Computed values

CSi3 (space group Fmm2), (100) surface, 6.8 Å film
functional: DFT (PBE)
mean nearest-neighbour (NN) spacing: 1.879 angstrom
film thickness t from the outermost nuclear positions: 5.618 angstrom
shortest interatomic contact: 1.808 angstrom